r2SCAN predicts that the (0001) double Shockley stacking fault (6,2) in SiC (P6<sub>3</sub>mc, #186) (4H stacking, Zhdanov sequence taken in the direction of the Si face, hole density of 2×10²⁰ /cm³ in the valence band) has an excess volume per unit fault area, ΔV/A of -0.016 Å.